First-principles data

LiBaGdS$_3$ (C2/m) was studied in r2SCAN meta-GGA, where its VB1–VB2 splitting in the spin channel of the VBM equals 0.07 eV.

Within r²SCAN+U, Lu$_3$Ni$_5$O$_{12}$ (Ia$\bar{3}$d) is found to have a VB1–VB2 splitting in the spin channel of the VBM of 0.00 eV.

Cd$_2$NiTeO$_6$ (P2$_1$/c) was studied in r²SCAN+U, where its VB1–VB2 splitting in the spin channel of the VBM equals 0.00 eV.

Within r2SCAN meta-GGA, Li$_3$HfV$_2$S$_6$ (C2/m) is found to have a VB1–VB2 splitting in the spin channel of the VBM of 0.09 eV.

KAgAlF$_6$ (C2) was studied in r2SCAN meta-GGA, where its VB1–VB2 splitting in the spin channel of the VBM equals 1.04 eV and its energy offset to the valence-band maximum of the other spin channel equals 0.33 eV.

TlSrUCl6 (P-31c) was studied in r²SCAN+U, where its VB1–VB2 splitting in the spin channel of the VBM equals 0.00 eV and its energy offset to the valence-band maximum of the other spin channel equals 2.49 eV.

SrCuTeO$_5$ (C2/c) was studied in r2SCAN meta-GGA, where its VB1–VB2 splitting in the spin channel of the VBM equals 0.01 eV.

Within r²SCAN+U+rVV10, Rb$_2$MnBr$_6$ (Fm$\bar{3}$m) is found to have a VB1–VB2 splitting in the spin channel of the VBM of 0.00 eV.

Within r²SCAN+rVV10, Cs2Bi2MnS5 (Pnma) is found to have a VB1–VB2 splitting in the spin channel of the VBM of 0.00 eV.

Within r²SCAN+U, NiSn$_3$(PO$_4$)$_4$ (Pm) is found to have a VB1–VB2 splitting in the spin channel of the VBM of 0.39 eV.

Ta$_3$NbS$_6$ (P6$_3$22) was studied in r2SCAN meta-GGA, where its VB1–VB2 splitting in the spin channel of the VBM equals 0.13 eV.

Within r²SCAN+U, Mn$_2$Fe$_3$W(PO$_4$)$_6$ (R3) is found to have a VB1–VB2 splitting in the spin channel of the VBM of 0.38 eV and an energy offset to the valence-band maximum of the other spin channel of 0.86 eV.